First-principles data

At the r²SCAN ΔSCF on r²SCAN+rVV10 geometries level, a surface Cu atom (bonded to 9 Cu, and to C of the adsorbate; 0.1 Å above the adsorbate-free surface's top heavy atom; one of 2 alike) beside the adsorbed product of the step RuCp2 → Ru(C5H5)* + C5H5* on clean Cu(111) (coverage 1.14 per nm²) (remark: its lab check passed, but had no case like this; the product may have lower forms) shows a core-level Cu 2p3/2 binding energy (from the Fermi level, calibrated to one measured line) of 932.77 eV, a core-level Cu 2p3/2 binding-energy shift (relative to the substrate's own line) of -0.03 eV, an initial-state part of the Cu 2p3/2 shift (relative to the substrate's own line) of -0.10 eV and a final-state (screening) part of the Cu 2p3/2 shift (relative to the substrate's own line) of 0.07 eV.